r2SCAN+rVV10 run on monoclinic Ag5Ge2Te7 [C2, no. 5] finished: D(EF) with spin-orbit interaction = 0.35 per eV per atom
r²SCAN run on monoclinic CaTlF5 [C2/c, no. 15] finished: mean Tl Bader volume = 15.1 Å^3, mean Ca Bader volume = 12.0 Å^3, mean F Bader volume = 17.2 Å^3
r²SCAN run on monoclinic SnGa4O8 [C2/m, no. 12] finished: electron DOS effective mass = 0.28 mₑ, conduction band effective density of states Nc at 300 K = 3.7e+18 cm^-3, energy separation between the two lowest conduction bands = 2.87 eV, hole effective mass mp* = 4.6 mₑ, hole DOS mass mdh = 7.2 mₑ, NV (300 K) = 4.9e+20 cm^-3
r²SCAN run on cubic CsReC3N3 [Fm-3m, no. 225] finished: magnetic moment per atom = 0.00 μB/atom
r2SCAN+rVV10 run on La2AsTe [R-3m] finished: imaginary dielectric function ε2 (interband only) at 0.5 eV = 6.5, imaginary dielectric function ε2 (interband only) at 0.75 eV = 11, imaginary dielectric function ε2 (interband only) at 1 eV = 3.3, imaginary dielectric function ε2 (interband only) at 1.25 eV = 1.5, imaginary dielectric function ε2 (interband only) at 1.5 eV = 0.92, imaginary dielectric function ε2 (interband only) at 2 eV = 1.7
r²SCAN run on monoclinic SnInSr2 [P2_1/m, no. 11] finished: abs. cross section per particle volume (small sphere in water, 400–700 nm) = 15 μm²/μm³, abs. cross section per particle volume (small sphere in water, 700–1350 nm) = 5.5 μm²/μm³
r²SCAN run on tetragonal WNb2Ta [P4/mmm, no. 123] finished: DOS(EF) = 1.07 per eV per atom
r2SCAN+rVV10 run on rhombohedral PuEr3Rb3S8 [R-3m, no. 166] finished: cell volume per atom = 28.1 Å3/atom
r2SCAN+rVV10 shifted to the HSE06 gap run on orthorhombic CdYCsSe3 [Cmcm, no. 63] finished: refractive index along the a axis at 589 nm = 2.48, refractive index n along [010] at λ = 589 nm = 2.35, refractive index for 589 nm light polarised parallel to the c-axis = 2.51
r²SCAN run on rhombohedral FrBiSe2O8 [R-3, no. 148] finished: Vzz at the Fr nucleus = 16.1 ×10²¹ V/m², quadrupole asymmetry parameter for francium = 0.00, Vzz at the Bi nucleus = -2.34 ×10²¹ V/m², quadrupole asymmetry parameter for bismuth = 0.00, magnitude of CQ(Bi) = 23.9 MHz, position of the highest-frequency peak in the bismuth NQR spectrum = 3.98 MHz
r²SCAN run on hexagonal Zr6SiTe2 [P-62m, no. 189] finished: colour parameter L* = 82, CIELAB red-green coordinate a* = -1, CIELAB yellow-blue coordinate b* = 17, chroma C* = 17
r²SCAN run on LaRuIrGe2 [I-4m2] finished: colour parameter L* = 72, CIELAB red-green coordinate a* = 0.00, CIELAB yellow-blue coordinate b* = 2, chroma C* = 2